Calculated properties

According to PBEsol on r2SCAN geometries, interstitial H (0.9 Å outside the electrode's outer plane; nearest its centre are H at 0.0 Å, Ti at 1.9 Å and Ti at 2.0 Å) in a stack of monoclinic HfO2(001) between TiN(111) electrodes (remark: atoms' shifts narrowly missed their lab check; one small model of the interface) has a defect-induced initial-state N 1s binding-energy shift averaged over 2 atoms 2.7 Å from the defect center of 0.02 eV, a defect-induced Hf 4f core-level binding-energy shift without final-state effects, for an individual atom 2.7 Å from the defect centre of 0.14 eV, a defect-induced O 1s core-level binding-energy shift without final-state effects, for an individual atom 3.0 Å from the defect centre of -0.02 eV, a defect-induced O 1s core-level binding-energy shift without final-state effects, for an individual atom 3.2 Å from the defect centre of 0.02 eV, a defect-induced Ti 2p core-level binding-energy shift without final-state effects, for an individual atom 3.2 Å from the defect centre of 0.02 eV and a defect-induced Ti 2p core-level binding-energy shift without final-state effects, for an individual atom 3.4 Å from the defect centre of 0.00 eV.